MgYPdAg (F4̄3m, #216) by PBEsol -> formation energy -0.53 eV per atom